First-principles data

Crystal; Case; Theory; Remark; Total activation energy for diffusion along [-101] [eV]; Total activation energy for diffusion along [1-21] [eV]; Activation energy difference relative to bulk diffusion, along the easiest direction [eV]; E_a,gb(min) − E_a,bulk + ΔE_seg [eV]
H diffusion along the coincidence interface of Ir(111) with N-terminated TiN(111); matched at 16:13 surface cells, rotated by 13.9°, TiN strained by 0.8% and 0.8%; RPBE; "the same calculation in r2SCAN missed its lab check; an idealized interface"; 0.81; 0.81; 0.49; -0.52